DFT results

| formula | symmetry | system | theory | result |
|---|---|---|---|---|
| trigonal Zn2Cd4S3Se3 | No. 156 | +3% shear deformation between [11-20] and [0001] | HSE06@PBE | calculated direct band gap 1.610 eV |
| KLiVF6 | F-43m | - | PBE+U | cell volume per atom 14.2 Å^3/atom |
| trigonal Ga2In2SSe3 | No. 156 | under uniaxial strain of -3% in the [11-20] direction, other dimensions fixed | PBE+D3(BJ) | average distance from each atom to its closest neighbor 2.521 Å; shortest S–X distance (X in the first shell) 2.394 Å; distance from S to its farthest first-shell neighbor 2.423 Å |
| hexagonal B2NSb | No. 187 | - | LDA | cell volume per atom 14.5 Å^3/atom |